DFT results

tetragonal B2S2Te (I41md, No. 109) was studied in WC (remark: doubtful), where its m_h* (harmonic average over directions) equals 0.930 m₀.

Within DFT (PBEsol), orthorhombic FeCr3C4 (Pmmm, No. 47) is found to have a N(E) within ~0.2 eV of E_F of 0.799 states/eV per atom, an electron spin polarization in an energy window around E_F of 1.27 % and a maximum local spin moment of 1.603 μ_B.

Within DFT (PBE), tetragonal AgLiSe (P4/mmm, No. 123) is found to have a N(E) within ~0.2 eV of E_F of 0.166 states/eV per atom and a ⟨v_F⟩ of 4.844 10⁵ m/s.

Within PBE+D3(BJ), monoclinic LiBiI4 (C2/m, No. 12) (remark: doubtful) is found to have a m_h* (harmonic average over directions) of 2.596 m₀.

Within PET-OMAD-S (machine-learned potential), orthorhombic Sc2PtCdZn2 (Amm2, No. 38) is found to have a bulk modulus of 106 GPa.

Within DFT (PBEsol), monoclinic Ga4PAs2Sb (Cm, No. 8) is found to have a ⟨d_NN⟩ (Ga site, 4-fold coordination) of 2.479 Å.

Within DFT (PBE), HgMg3S3Se (P3m1) (on the lattice of HgCd3S3Se) is found to have a θ_D from the mean sound velocity of 257.0 K.

Within PET-OMat-S (machine-learned potential), orthorhombic Ag3Cu3Al2 (Pmm2, No. 25) is found to have a lowest optical-branch frequency at the BZ center (negative for an imaginary mode) of 75.56 1/cm.

Within PET-OMat-S (machine-learned potential), trigonal CdHg7S6Te2 (P3m1, No. 156) is found to have a formation energy from the elements of -0.17 eV atom⁻¹.

Within MACE-MPA-0 (machine-learned potential), InAl2N3 (Cm) (-2.4% biaxial strain in the (010) plane) is found to have an energy relative to the unstrained structure of 15.11 meV/atom and a direction-averaged in-plane stress σ_ip (positive for tension) of -8.123 GPa.

zinc blende SiGe was studied in DFT (PBEsol), where its mean atomic volume equals 21.2 Å³/atom.

Within revPBE, HP3-silicon disulfide is found to have an effective mass of electrons of 0.65 m₀.

Within HSEsol, a 2D sheet of SnGeSe4 (under an in-plane biaxial strain of +1.2%) is found to have an EA of 5.51 eV.

Within TPSS, tetragonal Ta3VO10 (P4mm, No. 99) (lattice parameters set to Ta3NbO10 values) is found to have a calculated direct gap E_g,dir of 0.216 eV.

InAlO3 (R3) was studied in HSEsol, where its calculated direct gap E_g,dir equals 4.152 eV.

Within PBE+D4, orthorhombic In3Al3P3Sb2As (Amm2, No. 38) (remark: doubtful: it includes the strain energy of another functional's geometry) is found to have a formation energy from the elements of -0.24 eV atom⁻¹.

monoclinic LaLuSe3 (P21/m, No. 11) was studied in DFT (PBEsol), where its calculated direct gap E_g,dir equals 1.370 eV.

Within HSEsol, orthorhombic Co2RuO4 (Imma, No. 74) is found to have a net magnetic moment μ of 0.39 μB per atom.

Within DFT (PBE), orthorhombic TmTb2Ni3Ga8 (Immm, No. 71) is found to have a mean atomic volume of 17.2 Å³/atom.

Within DFT (PBEsol), RuNiAgAl (F-43m) is found to have a mean atomic volume of 13.6 Å³/atom.

monoclinic ScGa2AlO6 (Cm, No. 8) (+0.75% equibiaxial strain in (100)) was studied in MACE-MPA-0 (machine-learned potential), where its energy relative to the unstrained structure equals 0.813 meV/atom and its direction-averaged in-plane stress σ_ip (positive for tension) equals 1.560 GPa.

Within DFT (PBE), rhombohedral GeSi5N8 (R-3m, No. 166) is found to have a single-crystal elastic constant C33 of 684.4 GPa and a single-crystal elastic constant C44 of 206.2 GPa.

Within MS2, monoclinic TaMo3S5Te3 (Pm, No. 6) (+2.4% uniaxial deformation along [100]) is found to have a N(E) within ~0.4 eV of E_F of 0.292 states/eV per atom.

hexagonal B4N3P (P-6m2, No. 187) was studied in hybrid DFT (HSE06), where its calculated direct gap E_g,dir equals 0.439 eV.